Calculated properties

At the DFT-PBEsol level, Mo7Co [Cmmm] shows a density of 10.24 g/cm3, a mean nearest-neighbour distance of 2.656 Å, a unit-cell edge length a of 6.203 Å, a b lattice parameter of 8.730 Å, a unit cell dimension c of 4.374 Å and an average distance from the Mo site to its 8 nearest neighbors of 2.679 Å.

At the DFT-PBEsol level, Ga2PN [Ima2] (Ima2 order) shows a density of 4.944 g/cm3, a mean nearest-neighbour distance of 2.072 Å, a unit-cell edge length a of 7.011 Å, a b lattice parameter of 7.066 Å and a unit cell dimension c of 10.00 Å.

At the DFT-PBE level, ordered SrHf0.5Ti0.5O3 [P4/mmm] (P4/mmm order with 67% unlike pairs) shows a density of 6.255 g/cm3 and a mean nearest-neighbour distance of 2.161 Å.

At the DFT-PBE level, SrPbTi2O6 [I4mm] shows a density of 6.285 g/cm3, a mean nearest-neighbour distance of 2.028 Å and a unit-cell edge length a of 5.534 Å.

At the DFT-PBEsol level, R8 Sn [R-3] shows a density of 6.523 g/cm3, a mean nearest-neighbour distance of 2.848 Å, a unit-cell edge length a of 11.28 Å, a unit cell dimension c of 6.584 Å and an average distance from the Sn site to its 4 nearest neighbors of 2.873 Å. When Sn (white tin, I41/amd) is measured, the density is 7.3 g/cm³ (293 K).

According to PBE+D3(BJ), SnCuO2 [P4/nmm] has a density of 6.177 g/cm3, a mean nearest-neighbour distance of 2.024 Å, a unit-cell edge length a of 3.826 Å, a unit cell dimension c of 7.868 Å and an average distance from the Cu site to its 4 nearest neighbors of 1.953 Å.

According to DFT-r2SCAN, Sc2Si2O7 [P21/m] has a density of 3.477 g/cm3, a mean nearest-neighbour distance of 1.691 Å, a unit-cell edge length a of 4.916 Å, a b lattice parameter of 7.575 Å, a unit cell dimension c of 7.050 Å and a conventional unit cell angle β of 110.1 deg. As measured, Sc2Si2O7 (C2/m) has a density of 3.39 g/cm³.

According to rVV10, HfSnS3Se [P3m1] has a density of 5.425 g/cm3, a mean nearest-neighbour distance of 2.618 Å, a unit-cell edge length a of 3.734 Å, a unit cell dimension c of 11.97 Å and an average distance from the Hf site to its 6 nearest neighbors of 2.638 Å.